Simulation summary

Calculations on a surface Ru atom (bonded to O and 9 Ru, and to O of the adsorbate; 1.1 Å below the adsorbate-free surface's top heavy atom) beside intact adsorbed Si(OEt)4 on (2×2)-O_hcp/Ru(0001) at θ_O = 0.25 (adsorption density 0.99 nm⁻²) with r²SCAN+rVV10 yield a bond length Ru-O of 2.03 Å, a shortest bond length Ru-Ru of 2.55 Å, a longest bond length Ru-Ru of 2.90 Å and a bond length Ru-O (to the adsorbate) of 2.49 Å.